Simulation summary

compound  symmetry  method  calculated band gap [eV]
K3Bi2InS6  C2/m  HSE06  2.48
titanium monoxide (TiO)  No. 1  HSE06  0.00
TiFeSi2  Pbam  r²SCAN  0.00
Bi3O2S3  No. 139  GW (G0W0 from r²SCAN)  0.96
V2Cr2Al  C2/m  HSE06  0.00
CoMnB2  No. 38  r²SCAN  0.00
Ca2MgPtO6  C2/m  HSE06  0.19
Nb6O13  No. 12  HSE06  0.00
Ag2TeSe3  No. 71  HSE06  0.00
Rb2CuPS4  Fddd  HSE06  2.82
Mn2Tl3Br2Cl5  No. 139  HSE06  4.54
AgB12H12  P-1  HSE06  0.95
GaMgLaCa  No. 216  r²SCAN  0.00
GaInSeS2  No. 36  HSE06  2.38
HgCuAgGeTe4  No. 82  HSE06  0.24
CoBiF6  No. 2  HSE06  2.95